First-principles data

Formula	Symmetry	Theory	Result	experiment
SZn	Pmn2₁	r2SCAN	density ρ 4.05 g cm⁻³; E_compound − E_competing phases 30 meV/atom; cohesive energy 3.17 eV atom⁻¹	SZn (phase not stated): density = 4.09 g/cm³ (298 K, CVD); SZn (zinc blende, F-43m): cohesive energy = 609 kJ/mol
FeHfO₃	R3̄	PBE	density ρ 7.89 g cm⁻³; E_compound − E_competing phases 204 meV/atom; cohesive energy 6.45 eV atom⁻¹; electronic density of states at the Fermi level N(E_F) 0.25 per eV per atom	-